Simulation summary

The (102) surface plane of Co3Ga [P4/mmm] was studied in r²SCAN, where its surface energy equals 1.90 J/m2.
The (210) surface plane of O12Sr3Tc4 [Im-3m] was studied in r²SCAN, where its surface energy equals 1.40 J/m2.
Within r²SCAN, the (101) surface plane of Fe5Ga3 [I4/mmm] is found to have a surface energy of 1.49 J/m2.
Within r²SCAN, the (12-35) surface plane of TcW4 [R-3m] is found to have a surface energy of 3.45 J/m2.
Within r2SCAN+rVV10, the (3-1-21) surface plane of SiO2 (silicon(IV) oxide) [R-3] (remark: perhaps lowered by a distortion) is found to have a surface energy of 1.36 J/m2. In experiments on SiO2 (phase not stated), the mean surface energy is 0.307 J/m² (silica).
Within r²SCAN, the (021) surface plane of CrMn2Te3 [Ibam] is found to have a surface energy of 0.29 J/m2.
The (061) surface plane of NiP2Zn [Cmcm] (no spin) was studied in r²SCAN, where its surface energy equals 0.75 J/m2.
The (110) surface plane of marcasite iron ditelluride (no spin) was studied in r²SCAN, where its surface energy equals 1.02 J/m2.